Computed values

With r2SCAN+rVV10, we obtain for acetic acid adsorbed on hydroxylated monoclinic ZrO2(-111), with 2.3 terminal OH, 2.3 bridging OH and 2.3 H2O per nm² (non-dissociative adsorption, θ = 0.75 nm⁻²) (remark: at best metastable, as a reacted form is lower in r2SCAN+rVV10) a net Bader charge on the adsorbate of -0.03 e and a vacuum level shift on adsorption of -0.40 eV.
With r2SCAN ΔSCF on r2SCAN+rVV10 geometries, we obtain for an O atom (in C4H12NO3Si; bonded to O and C) of the adsorbed product of the step O-SiMe2(NMe2)* + O3 → O-SiMe(NMe2)(OOOMe)* (earlier: SiMe2(NMe2)2 binds at O-H and loses NMe2 as HNMe2) on α-cristobalite SiO2(101) with 4.9 single silanols per nm² (coverage 0.61 per nm²) (remark: not checked against measurements; the product may have lower forms) an initial-state part of the O 1s shift (relative to O bonded to O in gaseous O3) of -0.89 eV.
Calculations on an O atom (neighbours Zn at 1.95 Å (which has 4 O), Zn at 1.96 Å (3 O), Zn at 2.05 Å (3 O), In at 2.13 Å (5 O); 3.35 Å from the defect) at an O vacancy (charge 0; the missing O was bonded to 1 In and 2 Zn; nearest metals Zn at 1.6 Å, In at 1.8 Å, Zn at 2.1 Å, Zn at 3.8 Å and In at 4.0 Å) in amorphous InGaZnO4 of low density (5.24 g/cm³) (1 eV broadening, energy scale calibrated to ZnO's measured peak) with r2SCAN with a full core hole (remark: not checked against measurements; a learned potential made the glass) yield a peak cross-section of the O K-edge absorption (1st of 4 peaks) of 0.98 Mb, a peak cross-section of the O K-edge absorption (2nd of 4 peaks) of 0.72 Mb, a peak cross-section of the O K-edge absorption (3rd of 4 peaks) of 0.69 Mb and a peak cross-section of the O K-edge absorption (4th of 4 peaks) of 0.50 Mb.
Calculations on interstitial Mo in rhombohedral LaAlO3 [R-3c] with r2SCAN with HSE06 band edges (remark: a lower state may be missing; the guest may have taken a host atom's site; a further charge may be stable) yield a highest stable charge of 6 e.
Calculations on sodium at the boron position in cubic boron arsenide [F-43m] (q = -2, Na displaced from the lattice site on relaxation, similar to a vacancy–interstitial complex) with DFT (r2SCAN) yield a distance from Na to As (the 7th nearest As among the neighbors of Na and of its starting site) of 3.49 Å and a stretching force constant between Na and As (the 7th nearest As among the neighbors of Na and of its starting site) of 0.1 eV/Å².
Calculations on the reaction Si-O + HCl → Si-Cl + H-O of one molecule with one Si-O bond in amorphous Si40O70 (SiOₓ, x = 1.75) (for one 1.65 Å bond between the attacked Si (bound to 3 O, 1 Si) and the leaving O (bound to 2 Si, bond angle 135°), selected for a low-energy transition state) with PBE0-D3(BJ) on r2SCAN+rVV10 geometries (remark: not checked against measurements; the glass is a bond-switching model) yield an energy of the molecule beside the bond before it reacts (relative to the free gas and the empty glass) of -0.30 eV.
With LAK on r2SCAN geometries, we obtain for an In atom (bonded to 5 O and 1 H; to 6 O without the defect; 2.04 Å from the defect) at an O vacancy holding two H (charge 0; as two H on metals; the missing O was bonded to 4 In; nearest metals In at 2.1 Å, In at 2.2 Å, In at 2.4 Å, In at 2.9 Å and In at 3.9 Å) in In2O3 in the amorphous phase (remark: such values missed their lab check, which had only other elements; a learned potential made the glass) a quadrupole coupling C_Q of ¹¹⁵In of -213 MHz.
With r2SCAN on r2SCAN+rVV10 geometries, we obtain for a surface S atom (bonded to H and Zn, and to In of the adsorbate; donating an H bond to S; 0.1 Å below the adsorbate-free surface's top heavy atom; one of 2 alike) beside the adsorbed product of the step S-H* + InMe3 → S-InMe2* + CH4 on zinc-blende ZnS(110), with one H2S for each top Zn, a third of them split into SH and H (coverage 0.82 per nm²) (remark: the surface is metastable, as it has a lower form; the product may have lower forms) a Bader charge of S (ground state) of -0.52 e and a Bader charge of S (with the core hole, counting its charge) of -0.38 e.
With r2SCAN+rVV10//rev-vdW-DF2, we obtain for C2H2* dissociation to 2 CH* on the Al termination of Ni2Al3(10-11) (remark: not checked against measurements) a reaction energy (each species adsorbed separately) of -1.81 eV.
With r2SCAN+rVV10 with HSE06 band edges, we obtain for ruthenium at the germanium position in cristobalite-like germanium diselenide [I-42d] a highest stable charge of 1 e and a lowest stable charge of -3 e.
With DFT-PBEsol, we obtain for perovskite-phase BaZrO3 with Si occupying 1 of the Zr sites in 8 formula units (zero-stress geometry, space group P1, pseudocubic a ≤ b ≤ c, one domain, T = 0 K, clamped lattice) (remark: the same calculation in r2SCAN+rVV10 missed its lab check; functionals disagree over twofold along one direction; functionals disagree on how polar it is; the cell is polar, so this may be a frozen ferroelectric's response; its symmetry isn't settled) a lowest principal static permittivity of 60.7, a middle principal static permittivity of 66.3 and a highest principal static permittivity of 72.9.
With HSE06 on r2SCAN geometries, we obtain for a Ga atom (neighbours O at 1.84, 1.84 and 1.86 Å; H at 1.56 Å; nearest metal Ga at 3.04 Å; 1.56 Å from the defect) at an O vacancy holding one H (charge 0; as H on metal; the missing O was bonded to 4 Ga; nearest metals Ga at 1.7 Å, Ga at 2.2 Å, Ga at 2.2 Å, Ga at 2.3 Å and Ga at 3.4 Å) in Ga2O3 in the amorphous phase (remark: a learned potential made the glass; this form is never the stable one in HSE06) a net s spin on the atom (in its PAW sphere) of 0.008 electrons, a net p spin on the atom (in its PAW sphere) of 0.011 electrons and a net d spin on the atom (in its PAW sphere) of 0.003 electrons.